Compound, Space group, System, Theory, Work function [eV]
(110)-oriented Ti2GaGe3 surface, Pmma, -, DFT-r2SCAN, 4.27
(001)-oriented Ta4W4CuCd surface, C2/m, -, DFT-r2SCAN, 4.24
(310)-oriented Ni3Pt7 surface, C2/m, -, DFT-r2SCAN, 5.18
VCoNi2, Cmcm, (010) surface, DFT-r2SCAN, 4.87
(0001)-oriented NaScMg2Hf2 surface, P-6m2, -, r²SCAN+rVV10, 2.07
Pt7Zn, Fm-3m, (110) surface, DFT-r2SCAN, 5.20
(10-14)-oriented Ra2P surface, R-3m, -, r²SCAN+D4, 2.22
(110)-oriented YZr2N3 surface, I4/mmm, -, DFT-r2SCAN, 1.80
(100)-oriented ordered Ba1.5Sr0.5Ge surface, P21/m, -, DFT-PBEsol, 1.74
(023)-oriented Ti4ZnN2 surface, Cmcm, -, DFT-r2SCAN, 3.63
(01-18)-oriented Al3Ti8N7 surface, R-3m, -, DFT-r2SCAN, 3.31
(010)-oriented HfSb surface, Cmcm, -, DFT-r2SCAN, 4.15